Calculated properties

PBE run on CoCu3 in Pm-3m finished: ρ = 8.774 g/cc, mean NN distance = 2.556 angstrom, lattice parameter a = 3.615 angstrom, average nearest-neighbor distance around Co (CN = 12) = 2.556 angstrom, average nearest-neighbor distance around Cu (CN = 12) = 2.556 angstrom
PBEsol run on W2TaMoGe2Si6 in I4mm, no. 107 finished: ρ = 9.486 g/cc, mean NN distance = 2.620 angstrom, lattice parameter a = 4.577 angstrom, c = 16.01 angstrom, average nearest-neighbor distance around Mo (CN = 10) = 2.665 angstrom, average nearest-neighbor distance around Ta (CN = 10) = 2.665 angstrom
PBEsol run on SrY2B2O7 in R32, no. 155 finished: ρ = 3.061 g/cc, mean NN distance = 1.640 angstrom, lattice parameter a = 5.230 angstrom, c = 27.42 angstrom, average nearest-neighbor distance around Y (CN = 4) = 2.139 angstrom
PBE run on K2ReICl5 in I4mm, no. 107 finished: ρ = 3.392 g/cc, mean NN distance = 2.696 angstrom, lattice parameter a = 7.289 angstrom, c = 10.48 angstrom, avg. NN distance (I) = 2.732 angstrom, avg. NN distance (Cl) = 2.374 angstrom
r²SCAN run on In4B2P3As3 in Cm finished: ρ = 5.146 g/cc, mean NN distance = 2.220 angstrom, lattice parameter a = 13.04 angstrom, cell parameter along the b axis = 3.860 angstrom, c = 11.39 angstrom, β angle of the conventional unit cell = 115.9 degrees
PBEsol run on CsKCd2Cl6 in Fm-3m finished: ρ = 3.633 g/cc, mean NN distance = 2.807 angstrom, lattice parameter a = 10.37 angstrom, average nearest-neighbor distance around Cs (CN = 12) = 3.666 angstrom, average nearest-neighbor distance around K (CN = 12) = 3.666 angstrom
PBE run on Si2ZrTiO8 in Pmm2, no. 25 finished: ρ = 2.810 g/cc, mean NN distance = 1.743 angstrom, lattice parameter a = 3.763 angstrom, cell parameter along the b axis = 5.860 angstrom, c = 8.663 angstrom, average nearest-neighbor distance around Si (CN = 5) = 1.759 angstrom
PBE run on Bi3Ni3S8 in R-3m, no. 166 finished: ρ = 5.917 g/cc, mean NN distance = 2.353 angstrom, lattice parameter a = 7.359 angstrom, c = 19.02 angstrom, average nearest-neighbor distance around Ni (CN = 4) = 2.305 angstrom
r²SCAN run on La10Sn6ICl in P-31m, no. 162 finished: ρ = 6.497 g/cc, mean NN distance = 3.275 angstrom, lattice parameter a = 9.723 angstrom, c = 7.067 angstrom, average nearest-neighbor distance around I (CN = 8) = 3.291 angstrom, average nearest-neighbor distance around Cl (CN = 8) = 3.215 angstrom
PBE run on TiMo2IrO8 in P2/m, no. 10 finished: ρ = 6.918 g/cc, mean NN distance = 1.986 angstrom, lattice parameter a = 4.633 angstrom, cell parameter along the b axis = 3.126 angstrom, c = 9.281 angstrom, β angle of the conventional unit cell = 90.50 degrees
PBEsol run on GaLuIn2O6 in R3, no. 146 finished: ρ = 7.856 g/cc, mean NN distance = 2.052 angstrom, lattice parameter a = 5.392 angstrom, c = 14.37 angstrom, average nearest-neighbor distance around In (CN = 6) = 2.202 angstrom, average nearest-neighbor distance around Lu (CN = 6) = 2.199 angstrom
r²SCAN+D3(BJ) run on Ti2Sn3Se10 in C2/m finished: ρ = 5.569 g/cc, mean NN distance = 2.619 angstrom, lattice parameter a = 13.91 angstrom, cell parameter along the b axis = 3.720 angstrom, c = 14.35 angstrom, β angle of the conventional unit cell = 94.14 degrees
LDA run on NaLiTaVO6 in R3, no. 146 finished: ρ = 5.803 g/cc, mean NN distance = 1.879 angstrom, lattice parameter a = 5.153 angstrom, c = 13.36 angstrom, average nearest-neighbor distance around Li (CN = 3) = 2.077 angstrom, average nearest-neighbor distance around Na (CN = 3) = 2.237 angstrom
PBE run on Co10AgPd3 in Pm, no. 6 finished: ρ = 9.616 g/cc, mean NN distance = 2.493 angstrom, lattice parameter a = 4.540 angstrom, cell parameter along the b axis = 2.621 angstrom, c = 14.83 angstrom, β angle of the conventional unit cell = 95.90 degrees
PBE+D3(BJ) run on Sn2S3Te in Pmc21 finished: ρ = 5.098 g/cc, mean NN distance = 2.645 angstrom, lattice parameter a = 3.741 angstrom, cell parameter along the b axis = 6.540 angstrom, c = 12.28 angstrom, average nearest-neighbor distance around Te (CN = 3) = 2.903 angstrom
PBEsol run on HfZrO4 (HZO) in Pc, no. 7 finished: ρ = 8.306 g/cc, mean NN distance = 2.062 angstrom, lattice parameter a = 5.056 angstrom, cell parameter along the b axis = 5.033 angstrom, c = 5.243 angstrom, β angle of the conventional unit cell = 90.14 degrees
PBEsol run on Bi2O2Te in Fmmm finished: ρ = 9.647 g/cc, mean NN distance = 2.548 angstrom, average nearest-neighbor distance around Te (CN = 20) = 3.647 angstrom
PBEsol run on HfZrTi2O8 in Cm, no. 8 finished: ρ = 5.417 g/cc, mean NN distance = 1.958 angstrom, lattice parameter a = 10.81 angstrom, cell parameter along the b axis = 3.875 angstrom, c = 7.742 angstrom, β angle of the conventional unit cell = 111.1 degrees
PBE run on YHfNi4 in F-43m, no. 216 finished: ρ = 9.498 g/cc, mean NN distance = 2.630 angstrom, lattice parameter a = 7.055 angstrom, average nearest-neighbor distance around Hf (CN = 16) = 2.956 angstrom, average nearest-neighbor distance around Y (CN = 16) = 2.958 angstrom
LDA run on HfGeSi4N8 in Pm, no. 6 finished: ρ = 4.887 g/cc, mean NN distance = 1.752 angstrom, lattice parameter a = 7.845 angstrom, cell parameter along the b axis = 2.994 angstrom, c = 7.877 angstrom, β angle of the conventional unit cell = 119.2 degrees
PBE run on InAl2BP4 in Pm finished: ρ = 3.224 g/cc, mean NN distance = 2.229 angstrom, lattice parameter a = 7.601 angstrom, cell parameter along the b axis = 3.771 angstrom, c = 10.91 angstrom, β angle of the conventional unit cell = 90.30 degrees
PBE run on InAlGa2As4 in P-42m finished: ρ = 4.812 g/cc, mean NN distance = 2.516 angstrom, lattice parameter a = 5.849 angstrom, c = 5.860 angstrom, average nearest-neighbor distance around Ga (CN = 4) = 2.507 angstrom, average nearest-neighbor distance around Al (CN = 4) = 2.496 angstrom
PBEsol run on GaAlSe3 in Cm, no. 8 finished: ρ = 5.008 g/cc, mean NN distance = 2.446 angstrom, lattice parameter a = 16.18 angstrom, cell parameter along the b axis = 3.800 angstrom, c = 7.375 angstrom, β angle of the conventional unit cell = 102.7 degrees
PBEsol run on SnCSi6 in Pm, no. 6 finished: ρ = 3.383 g/cc, mean NN distance = 2.160 angstrom, average nearest-neighbor distance around Sn (CN = 4) = 2.583 angstrom, average nearest-neighbor distance around C (CN = 4) = 1.986 angstrom